Calculated properties

Q: What does DFT (LDA) give for a (100)-oriented slab of Fe2Ni5Pt2 (~12 Å thick, indexed on the ordered crystal's axes, outermost Ni replaced by Mn)?
A: The N(E) within ~0.2 eV of EF is 1.203 states/eV per atom, the spin polarization around the Fermi energy is -40.52 % and the max. atomic spin moment ms is 3.179 μ_B.

Q: What does PBEsol+SOC give for cubic Ge3U [Pm-3m, No. 221]?
A: The N(E) within ~0.2 eV of EF is 1.192 states/eV per atom and the mean carrier speed at the Fermi energy is 2.520 10⁵ m/s.